GGA-PBEsol predicts that ordered Mg$_{0.25}$Cd$_{0.5}$Zn$_{0.25}$O in No. 12 has a Debye temperature from elastic constants of 439.9 K.
DFT-LDA predicts that Ga3AlP2Sb2 in Amm2 has a computed energy gap between occupied and unoccupied states of 0.103 eV.
r²SCAN gives a (100) slab of BaAu$_2$ZnIn intermetallic in No. 119 (9.0 Å thick layer) a computed band gap of 0.00 eV.
r2SCAN+rVV10 gives Mg substituting for Na in Na4TcO5 in I4 (1 in 12) (remark: doubtful: the cells may be in different spin or electronic states, so their differences needn't come from the stated change) an electronic DOS in a window of about ±0.4 eV centered on the Fermi energy of 0.416 states/eV per atom.
r2SCAN+SOC gives a ruthenium-for-platinum substitution (RuPt) in platinum boride Pt$_2$B in No. 194 (1 of 16 replaced) a substitutional energy of 0.32 eV.
r²SCAN gives Lu substituting for Y (15-fold site) in Y5AgZn2 in Fmmm (1 in 20) a substitutional energy of 0.08 eV.
r²SCAN gives the (100) surface of Pt4Ni3Ga in I4/mmm (3.8 Å film) a magnetic moment of 0.51 Bohr magnetons per atom.
HISS gives a neutral iridium-on-magnesium antisite defect (IrMg) in MgIrRhAl intermetallic in No. 216 (supercell of 32 atoms) an electronic DOS in a window of about ±0.4 eV centered on the Fermi energy of 0.216 states/eV per atom.
GGA-PBEsol gives a silver-for-indium substitution (AgIn) (next to 4 Au and 2 Ni) in NiAu$_5$In$_4$ intermetallic in No. 2 (1 of 12 replaced) (remark: doubtful) a substitutional energy of 0.94 eV.
r²SCAN gives Co substituting for Ni (site 5 of 5) in PtNi12Sb3 in P4/mmm (4.17% Co) a spin polarization near E$_F$ of -30.28 %, a total spin moment per cell of 5.521 μB and a max. atomic spin moment m$_s$ of 1.349 μB.
HSE predicts that Ta7W in P-4m2 has a computed band gap of 0.00 eV.
r2SCAN+rVV10 predicts that Cd substituting for Zn in Sr3ZnPtO6 in R-3c (1 in 4) has a computed width of the largest electronic gap close to E$_F$ of 3.043 eV and a computed energy gap between occupied and unoccupied states of 3.043 eV.
r²SCAN gives the (110) surface of Rh4PtAl5 in P4/mmm (8.3 Å film) a WF of 4.79 eV.
BLYP predicts that the vanadium iron sulfide V$_2$FeS$_4$ in No. 12 (remark: doubtful) has a mean atomic volume of 16.7 Å^3/atom.
DFT-LDA gives the (100) surface of BaAg2Al2 in I4/mmm (8.9 Å film) an electronic DOS in a window of about ±0.2 eV centered on the Fermi energy of 0.567 states/eV per atom.
HSE predicts that a copper-for-zinc substitution (CuZn) in ordered Mg$_{0.25}$Cd$_{0.25}$Zn$_{0.5}$S in No. 121 (1 of 8 replaced) has a computed width of the largest electronic gap close to E$_F$ of 2.487 eV, a computed energy gap between occupied and unoccupied states of 0.000 eV, a total spin moment per cell of 1 μB and a max. atomic spin moment m$_s$ of 0.356 μB.